La3 Si2 (P4/mbm, No. 127) / SCAN / electronic density of states near the Fermi level (within about 0.2 eV) 1.000 states/eV per atom
rock-salt SiC (Fm-3m) / PET-OMAD-S (machine-learned potential) / total-energy difference E − E_P63mc 657.4 meV atom⁻¹
Pb1 Se1 Sn1 Te1 (P4/mmm, No. 123), uniaxial [001] strain of +1.5% / rev-vdW-DF2 / E_strained − E_unstrained 2.369 meV atom⁻¹ / tension-positive uniaxial stress 1.522 GPa
Pb1 Si1 (P63mc, No. 186), under 2 GPa / DFT-LDA / electronic density of states near the Fermi level (within about 0.2 eV) 0.071 states/eV per atom
Co1 Cu3 Fe2 Pt2 (Pmm2, No. 25) / PET-OMat-S (machine-learned potential) / bulk modulus B 171 GPa
Ag1 Cd4 In2 Ir1 (R3m, No. 160) / WC / calculated E_gap 0.00 eV
Al2 Bi3 O9 Ti1 (P4/mmm, No. 123), under 12 GPa / DFT-LDA / atomic volume 10.4 Å³/atom
Mg3ZnO4 (I4/mmm) / DFT-LDA / calculated minimum direct band gap 0.956 eV
tetragonal perovskite barium titanium oxide, uniaxial [001] strain of -1.5% / rigid-ion Morse (force field) (remark: doubtful) / E_strained − E_unstrained 1.230 meV atom⁻¹ / tension-positive uniaxial stress -2.090 GPa
Al1 Bi2 O6 Sc1 (Imm2, No. 44) / MACE-MPA-0 (machine-learned potential) / atomic volume 13.2 Å³/atom
Al2 Ga3 In1 N6 (Cm, No. 8), uniaxial [010] strain of -1% / r2SCAN meta-GGA / electron effective mass m* 0.22 m_0
In1 N2 Y1 (C2/m, No. 12) / DFT (PBEsol) / ⟨dNN⟩ (Y site, 6-fold coordination) 2.387 Å